Computed values

1. cleavage of adsorbed SiI3OCH(CH3)2 into adsorbed SiI2OCH(CH3)2 and one I adatom on the Si-terminated (021) face of TiSi2 in the C49 structure (lattice constants ordered a < c < b): RPBE//rev-vdW-DF2 (remark: the reactant is unbound in this method, so this means little) forward barrier Ea,fwd, referenced to the adsorbed reactant 0.07 eV
2. reaction ScCl3(PH3)(g) + e⁻ → ScCl2(PH3)(g) + Cl⁻(g): ωB97M-V//ωB97X-D3(BJ) (remark: not checked against measurements; unsure, as CCSD(T) disagrees) thermochemical threshold at 0 K 1.56 eV